1. surface reaction SiIN(C(CH$_3$)(NCH(CH$_3$)$_2$))(CH(CH$_3$)$_2$)(ads) → SiN(C(CH$_3$)(NCH(CH$_3$)$_2$))(CH(CH$_3$)$_2$)(ads) + I(ads) on CoSi$_2$(111) (Si termination): rev-vdW-DF2 transition-state Si–I bond length for the bond being broken 3.39 Å, imaginary frequency of the transition state (magnitude, rigid slab) 150 1/cm, net Bader charge on the adsorbate in the activated complex -0.56 e, ZPVE correction to the forward barrier height -0.01 eV
2. SiCl$_2$I$_2$* dissociation to SiCl$_2$I* + I* over the hexagonal MoSi$_2$(10$\bar{1}$1) surface with Si termination: rev-vdW-DF2 (remark: the surface itself rearranges) transition-state Si–I bond length for the bond being broken 2.79 Å, imaginary frequency of the transition state (magnitude, rigid slab) 44 1/cm, net Bader charge on the adsorbate in the activated complex -0.20 e, ZPVE correction to the forward barrier height -0.02 eV